DFT results

[TM] HgMgSe2 (space group Cmc21, orthorhombic): directionally averaged hole effective mass (harmonic mean) = 0.565 m_0
[DFT-PBEsol] Al7P5As2 (space group I-4m2): directionally averaged hole effective mass (harmonic mean) = 0.337 m_0
[GAM] MgGeAl2In2O8 (space group Cm, monoclinic): directionally averaged hole effective mass (harmonic mean) = 1.717 m_0
[WC] Mg2AlVO6 (space group R3, rhombohedral): directionally averaged hole effective mass (harmonic mean) = 1.361 m_0
[DFT-r2SCAN] Fr3HCl2 (space group P-3m1, trigonal) (remark: doubtful): directionally averaged hole effective mass (harmonic mean) = 7.050 m_0
[DFT-PBEsol] Ca6W2N6O (space group R-3, rhombohedral): directionally averaged hole effective mass (harmonic mean) = 0.889 m_0, median optical transition energy E_med = 4.865 eV
[mBJ] Pb2ZrTiO6 (space group P4/mmm, tetragonal): directionally averaged hole effective mass (harmonic mean) = 0.553 m_0
[DFT-PBEsol] YCdAsO (space group P4/nmm, tetragonal) (remark: doubtful): directionally averaged hole effective mass (harmonic mean) = 0.263 m_0
[DFT-r2SCAN] Ag2Al2STe3 (space group P1, triclinic), ordered P1 structure with 42% unlike-atom pairs: directionally averaged hole effective mass (harmonic mean) = 0.398 m_0, energy relative to the C2 ordering = 8.044 meV/atom
[rVV10] C14H10 (space group P21), at 2 GPa: directionally averaged hole effective mass (harmonic mean) = 1.733 m_0
[PBEsol+D3(BJ)+SOC] Kr (space group Fm-3m), +3% biaxial strain in the (111) plane: directionally averaged hole effective mass (harmonic mean) = 2.755 m_0
[r²SCAN+D3(BJ)] HfO3 (space group Cmcm, orthorhombic), +0.5% isotropic strain within the (010) plane (remark: doubtful): directionally averaged hole effective mass (harmonic mean) = 3.311 m_0
[DFT-r2SCAN] Lu2Cu2SrPbS6 (space group Amm2, orthorhombic) (remark: doubtful): directionally averaged hole effective mass (harmonic mean) = 1.355 m_0
[vdW-DF2] ZnBr3 (space group C2, monoclinic) (remark: doubtful: it relaxed to a cell whose proportions differ from the given one's by over 8%): directionally averaged hole effective mass (harmonic mean) = 1.950 m_0, Hill-averaged shear modulus GH = 6.18 GPa, VRH-averaged elastic modulus E = 15.80 GPa, polycrystalline Poisson's ratio ν (Hill average) = 0.278, polycrystalline longitudinal sound velocity = 2.328 km s⁻¹
[DFT-PBEsol] KRbCd2Sb2Cl12 (space group C2, monoclinic), in the unit cell of KRbCd2Ir2Cl12 (remark: doubtful): directionally averaged hole effective mass (harmonic mean) = 3.684 m_0
[rVV10] GeH3BCl5AsSi (space group P21/m, monoclinic), under 1 GPa pressure: directionally averaged hole effective mass (harmonic mean) = 1.460 m_0